Calculated properties

We ran HSE06 hybrid DFT on the (110) surface of MgTl2Cl4 (C2/m) (10.8 Å film) and found that its mean distance to the nearest neighbour is 2.602 Å, its distance between the film's outermost nuclei is 9.997 Å and its shortest distance between two atoms is 2.410 Å.
When orthorhombic Ga5NAs4 (100) (#44) (d_slab = 3.8 Å) is calculated with r2SCAN meta-GGA, the mean distance to the nearest neighbour is 2.179 Å, the distance between the film's outermost nuclei is 3.157 Å and the shortest distance between two atoms is 1.851 Å.
When monoclinic LaSc2Rh9 (100) (#12) (d_slab = 4.2 Å) is calculated with DFT (PBEsol), the mean distance to the nearest neighbour is 2.548 Å, the distance between the film's outermost nuclei is 2.413 Å and the shortest distance between two atoms is 2.447 Å.
We ran r2SCAN meta-GGA on the (100) surface of LaPdZn2Si (Imm2) (8.5 Å film) and found that its mean distance to the nearest neighbour is 2.561 Å, its distance between the film's outermost nuclei is 6.521 Å and its shortest distance between two atoms is 2.348 Å.
When tetragonal Co2Pt2NiAl (110) (#99) (d_slab = 7.6 Å) is calculated with r2SCAN meta-GGA, the mean distance to the nearest neighbour is 2.498 Å, the distance between the film's outermost nuclei is 6.121 Å and the shortest distance between two atoms is 2.338 Å.
When the (10-10) surface of Zr3PtPd2Al3 (P-62m) (6.0 Å film) is calculated with r2SCAN meta-GGA, the mean distance to the nearest neighbour is 2.611 Å, the distance between the film's outermost nuclei is 4.517 Å and the shortest distance between two atoms is 2.533 Å.
When cubic Ti6CSb2 (111) (#225) (d_slab = 4.8 Å) is calculated with r2SCAN meta-GGA, the mean distance to the nearest neighbour is 2.262 Å, the distance between the film's outermost nuclei is 2.967 Å and the shortest distance between two atoms is 2.058 Å.
When rhombohedral Mn3Fe5 (11-20) (#166) (d_slab = 4.8 Å) is calculated with DFT (PBEsol) (remark: doubtful), the mean distance to the nearest neighbour is 2.338 Å, the distance between the film's outermost nuclei is 4.107 Å and the shortest distance between two atoms is 2.315 Å.
We ran HSE06 hybrid DFT on cubic CsInBr3 (110) (#225) (d_slab = 12.1 Å) and found that its mean distance to the nearest neighbour is 2.957 Å, its distance between the film's outermost nuclei is 11.63 Å and its shortest distance between two atoms is 2.595 Å.
We ran r2SCAN+D3(BJ) on a two-dimensional crystal of monoclinic Bi2Sb2STe5 (#8) (1-layer) and found that its mean distance to the nearest neighbour is 2.940 Å, its height between the outermost atoms is 7.487 Å, its lattice constant a is 4.251 Å and its lattice constant b is 7.370 Å.
We ran r2SCAN meta-GGA on tetragonal La2InGa (110) (#123) (d_slab = 8.0 Å) and found that its mean distance to the nearest neighbour is 3.248 Å, its distance between the film's outermost nuclei is 5.707 Å and its shortest distance between two atoms is 3.166 Å.
When trigonal ScHf3C2S2 (11-20) (#156) (d_slab = 5.0 Å) is calculated with r2SCAN meta-GGA, the mean distance to the nearest neighbour is 2.295 Å, the distance between the film's outermost nuclei is 3.858 Å and the shortest distance between two atoms is 2.127 Å.
When cubic TiPdNiSn (110) (#216) (d_slab = 11.0 Å) is calculated with r2SCAN meta-GGA, the mean distance to the nearest neighbour is 2.610 Å, the distance between the film's outermost nuclei is 9.235 Å and the shortest distance between two atoms is 2.507 Å.
We ran HSE06 hybrid DFT on orthorhombic YTaN2O (110) (#26) (d_slab = 9.0 Å) and found that its mean distance to the nearest neighbour is 2.024 Å, its distance between the film's outermost nuclei is 8.180 Å and its shortest distance between two atoms is 1.878 Å.
When a (001) thin film of WCr2 (thickness ~13 Å, V replacing the outermost Cr atoms) is calculated with DFT (PBEsol), the mean distance to the nearest neighbour is 2.542 Å, the height between the outermost atoms is 11.86 Å and the distance from a replaced site to the nearest atom of the rest of the film is 2.576 Å.
We ran HSE06 hybrid DFT on hexagonal beryllium nitride (10-10) (d_slab = 9.8 Å) and found that its mean distance to the nearest neighbour is 1.654 Å, its distance between the film's outermost nuclei is 8.909 Å and its shortest distance between two atoms is 1.530 Å.
We ran r2SCAN+D3(BJ) on a two-dimensional crystal of tetragonal Nb5Se2 (#139) (1-layer) and found that its mean distance to the nearest neighbour is 2.744 Å, its height between the outermost atoms is 8.943 Å and its lattice constant a is 3.348 Å.
We ran HSE06 hybrid DFT on the (010) surface of Bi2Te2Se (P21/m) (6.5 Å film) and found that its mean distance to the nearest neighbour is 2.788 Å, its distance between the film's outermost nuclei is 5.143 Å and its shortest distance between two atoms is 2.646 Å.
When a (11-20) thin film of Ni3GeSi (roughly 8 angstroms thick, using the ordered phase's crystallographic axes, outermost germanium atoms replaced by titanium) is calculated with DFT (PBEsol), the mean distance to the nearest neighbour is 2.305 Å, the height between the outermost atoms is 6.066 Å and the distance from a replaced site to the nearest atom of the rest of the film is 2.439 Å.
When tetragonal Cr2TeO6 (001) (#136) (d_slab = 9.1 Å) is calculated with HSE06 hybrid DFT, the mean distance to the nearest neighbour is 1.791 Å and the distance between the film's outermost nuclei is 8.924 Å.
We ran r2SCAN meta-GGA on tetragonal Ta3WMo2 (110) (#123) (d_slab = 4.5 Å) and found that its mean distance to the nearest neighbour is 2.659 Å, its distance between the film's outermost nuclei is 2.138 Å and its shortest distance between two atoms is 2.657 Å.
When orthorhombic KLiCu2Cl4 (100) (#23) (d_slab = 12.7 Å) is calculated with HSE06 hybrid DFT, the mean distance to the nearest neighbour is 2.289 Å, the distance between the film's outermost nuclei is 13.33 Å and the shortest distance between two atoms is 2.101 Å.
When rhombohedral Co2PdNi4 (11-20) (#160) (d_slab = 3.8 Å) is calculated with DFT (PBEsol), the mean distance to the nearest neighbour is 2.336 Å, the distance between the film's outermost nuclei is 2.804 Å and the shortest distance between two atoms is 2.202 Å.
We ran r2SCAN meta-GGA on the (0001) surface of Ru4Rh3 (P63/m) (8.5 Å film) and found that its mean distance to the nearest neighbour is 2.578 Å, its distance between the film's outermost nuclei is 6.397 Å and its shortest distance between two atoms is 2.553 Å.
We ran r2SCAN meta-GGA on tetragonal MnPdNiGa (100) (#119) (d_slab = 3.8 Å) and found that its mean distance to the nearest neighbour is 2.470 Å, its distance between the film's outermost nuclei is 2.339 Å and its shortest distance between two atoms is 2.404 Å.
When a two-dimensional crystal of rhombohedral TaBSe (#166) (layer count 2) is calculated with r2SCAN+D3(BJ), the mean distance to the nearest neighbour is 2.289 Å, the height between the outermost atoms is 16.48 Å and the mean spacing of the layers is 9.845 Å.
We ran r2SCAN meta-GGA on tetragonal Sc5Cu4Al (110) (#123) (d_slab = 9.1 Å) and found that its mean distance to the nearest neighbour is 2.669 Å, its distance between the film's outermost nuclei is 7.123 Å and its shortest distance between two atoms is 2.615 Å.
We ran r2SCAN meta-GGA on orthorhombic La4RuCuAu2 (#25) (remark: doubtful: two programs disagree under PBEsol) and found that its mean distance to the nearest neighbour is 2.859 Å and its mean distance from Cu to its 2 nearest neighbours is 2.821 Å.
We ran r2SCAN meta-GGA on rhombohedral Bi2AsTe (10-10) (#166) (d_slab = 7.8 Å) and found that its mean distance to the nearest neighbour is 2.880 Å, its distance between the film's outermost nuclei is 6.803 Å and its shortest distance between two atoms is 2.779 Å.
When a sheet of WMoS2Te2 (Pm) (3 layers) is calculated with r2SCAN+rVV10, the mean distance to the nearest neighbour is 2.507 Å, the height between the outermost atoms is 17.63 Å and the mean spacing of the layers is 6.883 Å.
When the (110) surface of Sc2FePt (P4/mmm) (4.5 Å film) is calculated with r2SCAN meta-GGA, the mean distance to the nearest neighbour is 2.407 Å, the distance between the film's outermost nuclei is 2.579 Å and the shortest distance between two atoms is 2.302 Å.
When the (110) surface of NbRhCoGa (F-43m) (8.6 Å film) is calculated with DFT (PBEsol), the mean distance to the nearest neighbour is 2.499 Å, the distance between the film's outermost nuclei is 6.608 Å and the shortest distance between two atoms is 2.389 Å.